Simulation summary

* Re2W2TeSSe6 [Pm]: vdW-DF3-opt1 (remark: doubtful: the cell and its end members may not have kept one structure) alloy formation enthalpy from the Pmn21 parent compounds WReSSe3 and WReTeSe3 3.227 meV atom⁻¹